DFT results

PBE0-D3(BJ)//ωB97X-D3(BJ) predicts that the gas-phase ion-pair formation e⁻ + HfCl3(SMe) → HfCl2(SMe)⁺ (rearranged) + Cl⁻ + e⁻ (remark: not checked against measurements) has a thermochemical threshold at 0 K of 8.89 eV.
PBE0-D3(BJ)//ωB97X-D3(BJ) predicts that the gas-phase dissociative ionization e⁻ + SeMeCl → SeMe⁺ + Cl + 2 e⁻ (remark: not checked against measurements) has a thermochemical threshold at 0 K of 11.46 eV.
ωB97M-V//ωB97X-D3(BJ) gives the gas-phase ion-pair dissociation e⁻ + POCl → PCl⁺ + O⁻ + e⁻ (remark: not checked against measurements) a thermochemical threshold at 0 K of 14.18 eV.
ωB97M-V//ωB97X-D3(BJ) gives the gas-phase dissociative ionization e⁻ + SnMe(SiH3) → Sn(SiH3) + CH3⁺ + 2 e⁻ (remark: not checked against measurements) a thermochemical threshold at 0 K of 12.02 eV.
PBE0-D3(BJ)//ωB97X-D3(BJ) predicts that the gas-phase dissociative electron attachment e⁻ + GeEtCl2 → GeCl2 + C2H5⁻ (remark: not checked against measurements) has a thermochemical threshold at 0 K of 1.59 eV.
r2SCAN-D4//ωB97X-D3(BJ) gives the gas-phase dissociative ionization e⁻ + FeCpMe(CO) → FeCp(CO) + CH3⁺ + 2 e⁻ (remark: not checked against measurements) a thermochemical threshold at 0 K of 12.02 eV.
r2SCAN-D4//ωB97X-D3(BJ) predicts that the gas-phase dissociative ionization e⁻ + Ir(EtCp)2 → Ir(EtCp)⁺ + EtCp + 2 e⁻ (remark: not checked against measurements) has a thermochemical threshold at 0 K of 10.79 eV.
PBE0-D3(BJ)//ωB97X-D3(BJ) predicts that the gas-phase ion-pair formation e⁻ + AlMe2(NiPr2) → AlMe(NiPr2)⁺ + CH3⁻ + e⁻ (remark: not checked against measurements) has a thermochemical threshold at 0 K of 8.98 eV.
ωB97M-V//ωB97X-D3(BJ) predicts that the ion-pair process [NbF₅]2(g) + e⁻ → NbF₅⁺(g) + NbF₅⁻(g) + e⁻ (remark: not checked against measurements) has a thermochemical threshold at 0 K of 12.27 eV.
PBE0-D3(BJ)//ωB97X-D3(BJ) gives the gas-phase dissociative ionization e⁻ + InMe(NEt2) → In(NEt2) + CH3⁺ + 2 e⁻ (remark: not checked against measurements) a thermochemical threshold at 0 K of 10.76 eV.
r2SCAN-D4//ωB97X-D3(BJ) predicts that the gas-phase EI fragmentation SiH₃(OAc) + e⁻ → [SiH₂(OAc)]⁺ + H + 2e⁻ (remark: not checked against measurements) has a thermochemical threshold at 0 K of 9.90 eV.
r2SCAN-D4//ωB97X-D3(BJ) predicts that the gas-phase dissociative ionization e⁻ + C2HCl3 → CHClCCl + Cl⁺ + 2 e⁻ (parent molecule: trichloroethylene) has a thermochemical threshold at 0 K of 16.69 eV.
r2SCAN-D4//ωB97X-D3(BJ) predicts that the gas-phase dissociative electron attachment e⁻ + PO(OMe) → P(OMe)⁻ + O (remark: not checked against measurements) has a thermochemical threshold at 0 K of 6.39 eV.
PBE0-D3(BJ)//ωB97X-D3(BJ) predicts that the gas-phase dissociative electron attachment e⁻ + LaMeCl2 → LaMeCl + Cl⁻ (remark: not checked against measurements) has a thermochemical threshold at 0 K of 1.70 eV.
r2SCAN-D4//ωB97X-D3(BJ) predicts that the gas-phase dissociative electron attachment e⁻ + AlMe(NMe2)2 → AlMe(NMe2) + NMe2⁻ (remark: not checked against measurements) has a thermochemical threshold at 0 K of 3.19 eV.
CCSD(T)//ωB97X-D3(BJ) predicts that the gas-phase dissociative electron attachment e⁻ + InCl2(SMe) → InCl(SMe)⁻ + Cl (remark: not checked against measurements) has a thermochemical threshold at 0 K of 0.89 eV.
PBE0-D3(BJ)//ωB97X-D3(BJ) gives the gas-phase ion-pair formation e⁻ + MoCl3(PMe3) → MoCl2(PMe3)⁺ + Cl⁻ + e⁻ (remark: not checked against measurements; a ground state's spin is unsure) a thermochemical threshold at 0 K of 6.88 eV.
PBE0-D3(BJ)//ωB97X-D3(BJ) predicts that the gas-phase dissociative ionization e⁻ + AsH2(NH2) → AsH2⁺ + NH2 + 2 e⁻ (remark: not checked against measurements) has a thermochemical threshold at 0 K of 12.13 eV.
B2GP-PLYP-D3(BJ)//ωB97X-D3(BJ) predicts that dissociative electron attachment to gas-phase AsOBr yielding AsO⁻ + Br (remark: not checked against measurements) has a thermochemical threshold at 0 K of 1.58 eV.
ωB97M-V//ωB97X-D3(BJ) gives the gas-phase dissociative ionization e⁻ + SiI(OMe)2 → Si(OMe)2 + I⁺ + 2 e⁻ (remark: not checked against measurements) a thermochemical threshold at 0 K of 11.42 eV.
PBE0-D3(BJ)//ωB97X-D3(BJ) gives dissociative electron ionisation of an isolated NbF₂ molecule giving neutral NbF, F⁺ and 2 outgoing electrons (remark: not checked against measurements) a thermochemical threshold at 0 K of 23.88 eV.
PBE0-D3(BJ)//ωB97X-D3(BJ) gives the gas-phase dissociative ionization e⁻ + AlH3(NEtMe2) → AlH2(NEtMe2) + H⁺ + 2 e⁻ (remark: not checked against measurements) a thermochemical threshold at 0 K of 17.17 eV.
r2SCAN-D4//ωB97X-D3(BJ) gives the gas-phase dissociative electron attachment e⁻ + CF3OCH3 → CF3O + CH3⁻ (parent molecule: methyl trifluoromethyl ether) (remark: not checked against measurements) a thermochemical threshold at 0 K of 3.89 eV.
PBE0-D3(BJ)//ωB97X-D3(BJ) predicts that dissociative electron ionisation of an isolated MoO(NH₂)₂ molecule giving neutral Mo(NH₂)₂, O⁺ and 2 outgoing electrons (remark: not checked against measurements; a ground state's spin is unsure) has a thermochemical threshold at 0 K of 20.04 eV.
r2SCAN-D4//ωB97X-D3(BJ) predicts that the gas-phase dissociative electron attachment e⁻ + TeH(OEt) → TeH + OEt⁻ (remark: not checked against measurements) has a thermochemical threshold at 0 K of 0.32 eV.
CCSD(T)//ωB97X-D3(BJ) predicts that dissociative electron attachment to gas-phase BO₂ yielding BO⁻ + O (remark: not checked against measurements) has a thermochemical threshold at 0 K of 2.90 eV.
r2SCAN-D4//ωB97X-D3(BJ) gives the gas-phase dissociative electron attachment e⁻ + Hf(NMe2)2(OEt) → Hf(NMe2)2 + OEt⁻ (remark: not checked against measurements) a thermochemical threshold at 0 K of 3.62 eV.
ωB97M-V//ωB97X-D3(BJ) predicts that the PBr₂ + H⁻ channel of DEA to gaseous PHBr₂ (remark: not checked against measurements) has a thermochemical threshold at 0 K of 2.30 eV.
ωB97M-V//ωB97X-D3(BJ) predicts that the gas-phase ion-pair formation e⁻ + GeCl3(NMe2) → GeCl3⁻ + NMe2⁺ + e⁻ (remark: not checked against measurements; a ground state's spin is unsure; the ion is taken intact, though it has a lower isomer) has a thermochemical threshold at 0 K of 7.99 eV.
ωB97M-V//ωB97X-D3(BJ) gives the gas-phase ion-pair formation e⁻ + Co(CO)(NO)(PH3) → Co(NO)(PH3)⁻ + CO⁺ + e⁻ (remark: not checked against measurements; spin-contaminated) a thermochemical threshold at 0 K of 14.97 eV.
r2SCAN-D4//ωB97X-D3(BJ) gives loss of neutral AsH₃ on electron ionization of gas-phase Ga(AsH₃) to leave Ga⁺ and 2 free electrons (remark: not checked against measurements) a thermochemical threshold at 0 K of 6.43 eV.
B2GP-PLYP-D3(BJ)//ωB97X-D3(BJ) gives the gas-phase dissociative ionization e⁻ + SeHMe → SeMe⁺ + H + 2 e⁻ (remark: not checked against measurements) a thermochemical threshold at 0 K of 11.88 eV.